Compound & Method & Remark & log10 of the reaction probability per incident gas molecule at 300 °C \\
\hline
*BI$_{3}$ → *BI$_{2}$ + *I over Mo(321) & harmonic transition-state theory on optB88-vdW//rev-vdW-DF2 & the same calculation in rev-vdW-DF2 missed its lab check on barriers; the saddle is mainly another motion than the bond's breaking; a reactant or product has no intact minimum; further bonds break past the saddle & 0.0 \\